orthorhombic vanadium monoboride in Cmcm, orthorhombic, in the TaB lattice by PBEsol => density of states within about 0.2 eV of the Fermi level 0.428 states/eV per atom, mean Fermi velocity 3.033 10⁵ m/s, Drude plasma energy (mean over directions) 3.392 eV, resistivity times mean free path, ρλ (mean over directions) 14.60 10⁻¹⁶ Ω m²
WC-type tantalum(IV) carbide by PBE+SOC => density of states within about 0.2 eV of the Fermi level 0.797 states/eV per atom, mean Fermi velocity 3.714 10⁵ m/s
CsCl-type LiAg by r²SCAN => density of states within about 0.2 eV of the Fermi level 0.273 states/eV per atom, mean Fermi velocity 9.808 10⁵ m/s, Drude plasma energy (mean over directions) 7.731 eV, resistivity times mean free path, ρλ (mean over directions) 9.762 10⁻¹⁶ Ω m²
CrB-type niobium monoboride by r²SCAN => density of states within about 0.2 eV of the Fermi level 0.224 states/eV per atom, mean Fermi velocity 6.151 10⁵ m/s, Drude plasma energy (mean over directions) 4.915 eV, resistivity times mean free path, ρλ (mean over directions) 14.24 10⁻¹⁶ Ω m²
Si3HfCN3 in P4mm by PBE => density of states within about 0.2 eV of the Fermi level 0.240 states/eV per atom
trigonal Zr$_2$TiC$_3$ in P$\bar{3}$m1, trigonal by vdW-DF2 => density of states within about 0.2 eV of the Fermi level 0.156 states/eV per atom
ScC2 in P6/mmm by revPBE => density of states within about 0.2 eV of the Fermi level 0.352 states/eV per atom, mean Fermi velocity 6.320 10⁵ m/s
tetragonal Ti$_2$Ag in I4/mmm, tetragonal by r²SCAN => density of states within about 0.2 eV of the Fermi level 0.590 states/eV per atom, mean Fermi velocity 3.816 10⁵ m/s, Drude plasma energy (mean over directions) 3.955 eV, Drude plasma energy (in the basal plane) 3.668 eV, Drude plasma energy (along c) 4.475 eV, resistivity times mean free path, ρλ (mean over directions) 14.76 10⁻¹⁶ Ω m²
rhombohedral Ag$_2$In in R$\bar{3}$m, rhombohedral by PBEsol (remark: doubtful) => density of states within about 0.2 eV of the Fermi level 0.311 states/eV per atom
rhombohedral PtNiSi$_4$ in R$\bar{3}$m, rhombohedral by PBEsol => density of states within about 0.2 eV of the Fermi level 0.325 states/eV per atom
LiAlGe in P4/nmm by PW91 (remark: doubtful) => density of states within about 0.2 eV of the Fermi level 0.162 states/eV per atom
hexagonal titanium in P6/mmm, hexagonal, pressurized to 3 GPa by LDA (remark: doubtful: the average over energy may be far from the value at the Fermi level itself, and can even change the other way) => density of states within about 0.2 eV of the Fermi level 0.959 states/eV per atom
rutile ruthenium oxide, under biaxial strain of -1.5% in the (001) plane by PBE => density of states within about 0.2 eV of the Fermi level 0.538 states/eV per atom, energy relative to the unstrained cell 5.942 meV/atom, mean in-plane stress, positive in tension -6.246 GPa
ε-titanium(II) hydride in I4/mmm, tetragonal by PBEsol => density of states within about 0.2 eV of the Fermi level 0.395 states/eV per atom, shear modulus (Hill average) 22.61 GPa, Young's modulus (Hill average) 64.60 GPa, elastic constant C11 231.1 GPa, elastic constant C12 113.2 GPa, elastic constant C13 129.6 GPa
hexagonal HfWTiC in P$\bar{6}$m2, hexagonal by SCAN => density of states within about 0.2 eV of the Fermi level 0.842 states/eV per atom
breithauptite (NiSb) in P63/mmc by PBEsol => density of states within about 0.2 eV of the Fermi level 0.509 states/eV per atom, mean Fermi velocity 6.133 10⁵ m/s, Drude plasma energy (mean over directions) 6.424 eV, Drude plasma energy (in the basal plane) 6.612 eV, Drude plasma energy (along c) 6.029 eV, resistivity times mean free path, ρλ (mean over directions) 9.549 10⁻¹⁶ Ω m²
tetragonal HfZrAlN$_3$ in I4mm, tetragonal by PBE => density of states within about 0.2 eV of the Fermi level 0.189 states/eV per atom
orthorhombic ordered Mo$_{0.5}$W$_{0.5}$Si$_2$ in Cmmm, orthorhombic by LDA (VWN) (remark: doubtful) => density of states within about 0.2 eV of the Fermi level 0.086 states/eV per atom
Ag2InGe in P4/mmm by LDA => density of states within about 0.2 eV of the Fermi level 0.333 states/eV per atom, mean Fermi velocity 10.47 10⁵ m/s
C54 TiSi2 in Fddd, at 12 GPa by r²SCAN => density of states within about 0.2 eV of the Fermi level 0.322 states/eV per atom
tetragonal Ti$_2$CuGa in P4/mmm, tetragonal, in the Ti$_2$CuAl lattice by PBE => density of states within about 0.2 eV of the Fermi level 0.954 states/eV per atom
cubic Ni$_3$Pb in Pm$\bar{3}$m, cubic by PBEsol (remark: doubtful: the average over energy may be far from the value at the Fermi level itself, and can even change the other way) => density of states within about 0.2 eV of the Fermi level 0.718 states/eV per atom, mean Fermi velocity 1.361 10⁵ m/s
cubic AgZnP in F$\bar{4}$3m, cubic by r²SCAN => density of states within about 0.2 eV of the Fermi level 0.041 states/eV per atom
K in Im-3m, -1% uniaxial strain along [110] by PBE+D4 => density of states within about 0.2 eV of the Fermi level 0.738 states/eV per atom, mean Fermi velocity 8.340 10⁵ m/s, energy relative to the unstrained cell -0.974 meV/atom, uniaxial stress, positive in tension 0.093 GPa